band-to-band tunnelling in the simulated diode, from HSE06-matched PBE bands run on AlGaAsP (1.42 µm, 1e15 cm⁻³ doping) (remark: an upper limit) finished: log₁₀ tunnelling current density at breakdown = -20 A/cm²
Band-to-band tunnelling model with HSE06 gap and PBE momentum matrix elements run on AlGaN2 (2H polytype, 10 µm layer, dopant conc. 2E+15 cm⁻³) finished: log₁₀ tunnelling current density at breakdown = -19.9 A/cm²
band-to-band tunnelling in the simulated diode, from HSE06-matched PBE bands run on GaP (1.6 µm, 1e15 cm⁻³ doping) (remark: an upper limit) finished: log₁₀ tunnelling current density at breakdown = -20 A/cm²
VASP (PBE) run on Al3InP4 (1 µm, 1e15 cm⁻³ doping) (remark: an upper limit) finished: log₁₀ tunnelling current density at breakdown = -20 A/cm²
VASP (mBJ) run on AlGaP2 (1.15 µm, 1e15 cm⁻³ doping) (remark: an upper limit) finished: log₁₀ tunnelling current density at breakdown = -20 A/cm²
VASP (PBE) run on 10 µm of 2H-BP, doped to 7e15 cm⁻³ (remark: an upper limit) finished: log₁₀ tunnelling current density at breakdown = -20 A/cm²
VASP (PBE) run on 6 µm thick 3C-C layer with a doping concentration of 4 × 10¹⁵ cm⁻³ (remark: an upper limit) finished: log₁₀ tunnelling current density at breakdown = -20 A/cm²
VASP (mBJ) run on 10 µm zinc-blende BN layer doped at 1×10¹⁶ cm⁻³ (remark: an upper limit) finished: log₁₀ tunnelling current density at breakdown = -20 A/cm²